Simulation summary

Y2Si3 (Imm2, No. 44)
functional: DFT-r2SCAN
crystallographic density Dx: 4.05 g/cm³
energy above the convex hull of competing phases: 88 meV atom⁻¹
cohesive energy: 5.12 eV per atom
Fermi-level density of states: 0.26 per eV per atom